1. gas-phase ion-pair formation e⁻ + MoO2Cl(OMe) → MoOCl(OMe)⁺ + O⁻ + e⁻: ωB97M-V//ωB97X-D3(BJ) (remark: not checked against measurements) thermochemical reaction threshold ΔE(0 K) 12.87 eV
2. the gas-phase dissociative ionization e⁻ + RuHF3 → RuHF2⁺ + F + 2 e⁻: B2GP-PLYP-D3(BJ)//ωB97X-D3(BJ) (remark: not checked against measurements; a ground state's spin is unsure) thermochemical reaction threshold ΔE(0 K) 13.69 eV
3. the gas-phase dissociative electron attachment e⁻ + SiBr(OMe)3 → SiBr(OMe)2 + OCH3⁻: r2SCAN-D4//ωB97X-D3(BJ) (remark: not checked against measurements) thermochemical reaction threshold ΔE(0 K) 3.43 eV
4. gas-phase dissociative ionization e⁻ + SiMe2(tBu) → SiMe(tBu)⁺ + CH3 + 2 e⁻: ωB97M-V//ωB97X-D3(BJ) (remark: not checked against measurements) thermochemical reaction threshold ΔE(0 K) 10.04 eV
5. gas-phase dissociative ionization e⁻ + YMeCl2 → YMeCl + Cl⁺ + 2 e⁻: CCSD(T)//ωB97X-D3(BJ) (remark: not checked against measurements) thermochemical reaction threshold ΔE(0 K) 18.26 eV
6. gas-phase dissociative ionization e⁻ + SbH2(SiMe3) → SbH2⁺ + SiMe3 + 2 e⁻: PBE0-D3(BJ)//ωB97X-D3(BJ) (remark: not checked against measurements) thermochemical reaction threshold ΔE(0 K) 11.32 eV
7. gas-phase dissociative ionization e⁻ + GeMeF2 → GeF2 + CH3⁺ + 2 e⁻: PBE0-D3(BJ)//ωB97X-D3(BJ) (remark: not checked against measurements) thermochemical reaction threshold ΔE(0 K) 11.07 eV
8. gas-phase dissociative ionization e⁻ + ZnMe(SiH3) → ZnMe + SiH3⁺ + 2 e⁻: r2SCAN-D4//ωB97X-D3(BJ) (remark: not checked against measurements) thermochemical reaction threshold ΔE(0 K) 11.16 eV
9. the gas-phase dissociative ionization e⁻ + MoCl2(NCMe) → MoCl(NCMe) + Cl⁺ + 2 e⁻, NCMe: acetonitrile: ωB97M-V//ωB97X-D3(BJ) (remark: not checked against measurements; a ground state's spin is unsure) thermochemical reaction threshold ΔE(0 K) 17.19 eV
10. gas-phase dissociative electron attachment e⁻ + TiCl3(OSiMe3) → TiCl2(OSiMe3) + Cl⁻: B2GP-PLYP-D3(BJ)//ωB97X-D3(BJ) (remark: not checked against measurements) thermochemical reaction threshold ΔE(0 K) 0.65 eV
11. process e⁻ + OAc → CO2 + CH3⁻ (dissociative attachment, gas phase), parent molecule: the neutral radical of the acetato ligand: ωB97M-V//ωB97X-D3(BJ) (remark: not checked against measurements) thermochemical reaction threshold ΔE(0 K) -0.67 eV
12. gas-phase dissociative ionization e⁻ + BF3(OMe2) → BF2(OMe2) + F⁺ + 2 e⁻: B2GP-PLYP-D3(BJ)//ωB97X-D3(BJ) (remark: not checked against measurements) thermochemical reaction threshold ΔE(0 K) 24.73 eV